{"formula": "Y2SSeH2 (11-20)", "sg": "#164", "case": "9.4 Å thick", "xc": "WC", "ionization potential [eV]": 4.86}